Calculated properties

DFT-r2SCAN run on A15 Nb3Pt (space group Pm-3n), (100) surface, ending in half a plane of Nb over Nb2Pt finished: outer atoms move out from slab middle (Nb) = -0.20 Å
r2SCAN with HSE06 band edges run on Sr3W2O9 (space group C2/c), Cl on O's site, site 8f at 0.16 0.01 0.41 (remark: further charges may be stable) finished: zero phonon line (hole capture at charge 0) = 3.47 eV, relaxation energy (hole capture at charge 0) = 0.95 eV, mean phonon energy (hole capture at charge 0) = 75 meV, lower bound on the Huang Rhys factor (hole capture at charge 0) = 12.6, classical barrier to nonradiative capture (hole capture at charge 0) = 1.67 eV, emission peak if radiative (hole capture at charge 0) = 2.52 eV
r2SCAN+rVV10 with HSE06 band edges run on Rb2Hg3S4 (space group Ibam, orthorhombic), H_i (remark: further charges may be stable) finished: transition level above valence band (+1/-1) = 2.20 eV, transition level below conduction band (+1/-1) = 0.53 eV
r2SCAN+rVV10 with HSE06 band edges run on C7H6Cl2N4 (space group P21/c, monoclinic), Br_Cl, site 4e at 0.21 0.54 0.84, in equilibrium with the phases into which the crystal would decompose finished: formation energy with Fermi level at valence band top (charge 0) = 1.27 eV
DFT-HSE06 run on (110)-oriented CuCd2InS4 surface (space group I-42m, tetragonal), outermost layer S, subsurface 2 Cd, from the bulk band edges finished: electron affinity = 4.6 eV
DFT-HSE06 run on β-gallium sesquioxide (space group C2/m, monoclinic), Zn_Ga-Zn_Ga finished: net spin moment (charge 0) = 0 μB, net spin moment (charge -1) = 1 μB, net spin moment (charge -2) = 0 μB
DFT-r2SCAN run on Zr2InN MAX phase, single silver impurity atom (remark: it replaces In; with a chemical potential of -0.57 eV for the replaced atom) finished: heat of solution from its element = 0.35 eV
r2SCAN+rVV10 run on Cd3ZnTe4 (space group I-42m), neutral Cd vacancy, site 4d at 0 0.5 0.25, Cd-rich finished: unrelaxed formation energy = 3.12 eV, change of net moment = 0.0 μB
r2SCAN with HSE06 band edges run on B-ditantalum pentoxide (space group C2/c, monoclinic), Au_Ta finished: zero phonon line (electron capture at charge -1) = 2.40 eV, relaxation energy (electron capture at charge -1) = 1.10 eV, mean phonon energy (electron capture at charge -1) = 70 meV, lower bound on the Huang Rhys factor (electron capture at charge -1) = 15.6, classical barrier to nonradiative capture (electron capture at charge -1) = 0.38 eV, emission peak if radiative (electron capture at charge -1) = 1.30 eV
r2SCAN with HSE06 band edges run on Ga4SnO7 (space group Pmn21, orthorhombic), Cr_Ga, site 4b at 0.24 0.68 0.02, in the growth that favours it most (remark: further charges may be stable) finished: formation energy with Fermi level in mid gap = 1.08 eV
DFT-HSE06 run on digallium tetrabromide (GaBr2) (space group Pnna, orthorhombic), (001)-oriented surface, outermost layer 2 Br, subsurface GaBr2, from the bulk band edges finished: ionization energy = 7.2 eV
r2SCAN with HSE06 band edges run on rutile tin(IV) oxide, Au_Sn, in the growth that favours it most (remark: further charges may be stable) finished: formation energy with Fermi level at valence band top (charge +1) = 1.31 eV, formation energy with Fermi level at valence band top (charge -1) = 6.02 eV